Calculations on thermal ALD of iridium on (100)-oriented iridium by sequential exposure to Ir(C2H4)2(acetylacetonate) and Si2H6 (doses: 10 Pa for 2 s then 100 Pa for 10 s, with 5 s purges, acac: acetylacetonate) with a mean-field microkinetic model on rev-vdW-DF2 (worse than guessing on published processes) (remark: this model missed its lab check; the precursor already loosens a ligand as it lands; the model has no sink for the precursor's carbon, so any that stays limits growth; no growth of Ir, with solid SiO2 favoured; that may be false, as this functional puts deposition too far uphill) yield a net growth per cycle (GPC) of Ir at 100 °C of 0.00 atoms/nm².